Simulation summary

PET-OMAD-S (machine-learned potential) gives orthorhombic GaAlPdPtZr₂ in Amm2, no. 38 an enthalpy of mixing ΔH_mix from the P6̄m2 end members Zr₂PtPdGa₂ and Zr₂PtPdAl₂ of 7.179 meV/atom.